Calculated properties

As measured, Pb2MnTeO6 (cubic, Fm-3m) has a density of 8.643 g/cm³ (single crystal, X-ray density). Calculations on Pb<sub>2</sub>MnTeO<sub>6</sub> (R3) with r²SCAN+U yield a crystal density of 8.57 g/cc and an energy above the convex hull of competing phases of 9 meV atom⁻¹.